Computed values

Within r²SCAN+rVV10, Ge(111) [Fd-3m]/InN(10-10) [P63mc] is found to have a work of separation W_sep of 2.06 J m⁻², a minimum interfacial distance of 1.95 Å and an interface dipole potential step ΔV of 0.860 eV.
Within r²SCAN+rVV10, Ag(111) [Fm-3m]/CaZnF4(112) [I41/a] (remark: this method failed a lab check: work of separation) is found to have a work of separation W_sep of 0.572 J m⁻².
Within r²SCAN+rVV10, TiB2(0001) [P6/mmm]/CaSO4(001) [Cmcm] (remark: this method failed a lab check: work of separation) is found to have a work of separation W_sep of 0.893 J m⁻².
Im-3m Nb(110) on Pm-3m PrHg(110), fit 2 was studied in r²SCAN+rVV10, where its work of separation W_sep equals 2.62 J m⁻², its minimum interfacial distance equals 2.81 Å and its Φ(Nb) − Φ(PrHg) equals 1.36 eV.
SrBr2(001) [P4/n]/GaAs(110) [F-43m] was studied in r²SCAN+rVV10, where its work of separation W_sep equals 0.345 J m⁻², its minimum interfacial distance equals 2.48 Å and its interface dipole potential step ΔV equals 0.0407 eV.
CoSi(100) [P213]/AgAlSe2(101) [I-42d] was studied in r²SCAN+rVV10 (remark: this method failed a lab check: work of separation), where its work of separation W_sep equals 1.29 J m⁻².
Hf2Te(001) [C2/m]/WSi2(001) [I4/mmm] was studied in r²SCAN+rVV10, where its work of separation W_sep equals 1.70 J m⁻², its minimum interfacial distance equals 2.58 Å and its Φ(Hf2Te) − Φ(WSi2) equals -1.14 eV.
PtSe2(0001) [P-3m1]/Sr3SnO(111) [Pm-3m] was studied in r²SCAN+rVV10, where its work of separation W_sep equals 1.40 J m⁻², its minimum interfacial distance equals 3.12 Å and its Φ(PtSe2) − Φ(Sr3SnO) equals 1.97 eV.
Within r²SCAN+rVV10, CaZn2As2(0001) [P-3m1]/ZrSe2(0001) [P-3m1] is found to have a work of separation W_sep of 0.365 J m⁻², a minimum interfacial distance of 2.78 Å and an interface dipole potential step ΔV of -0.498 eV.
ZnCl2(010) [Pna21]/BaSb2O6(11-20) [P-31m] was studied in r²SCAN+rVV10, where its work of separation W_sep equals 0.840 J m⁻², its minimum interfacial distance equals 1.89 Å and its interface dipole potential step ΔV equals 1.02 eV.
Within r²SCAN+rVV10, Bi2Ir2O7(100) [Fd-3m]/NiSi(001) [Pnma] is found to have a work of separation W_sep of 3.35 J m⁻², a minimum interfacial distance of 1.62 Å and a Φ(Bi2Ir2O7) − Φ(NiSi) of -0.260 eV.
Within r²SCAN+rVV10, Fm-3m Fe3Si(100) on Cmcm AgCuS(010) (remark: this method failed a lab check: work of separation) is found to have a work of separation W_sep of 2.87 J m⁻².
Within r²SCAN+rVV10, Pd(111) [Fm-3m]/CaO(100) [Fm-3m] (remark: this method failed a lab check: work of separation) is found to have a work of separation W_sep of 1.27 J m⁻².
MoSi2(101) [I4/mmm]/As2Se3(010) [P21/c] was studied in r²SCAN+rVV10 (remark: this method failed a lab check: work of separation), where its work of separation W_sep equals 1.17 J m⁻².
Within r²SCAN+rVV10, RhF3(10-14) [R-3c]/MgV2O6(001) [C2/m], fit 2 is found to have a work of separation W_sep of 1.60 J m⁻², a minimum interfacial distance of 1.98 Å and an interface dipole potential step ΔV of 2.02 eV.
Within r²SCAN+rVV10, PbTe(100) [Fm-3m]/BaHfN2(001) [P4/nmm] is found to have a work of separation W_sep of 0.622 J m⁻², a minimum interfacial distance of 2.24 Å and an interface dipole potential step ΔV of 1.78 eV.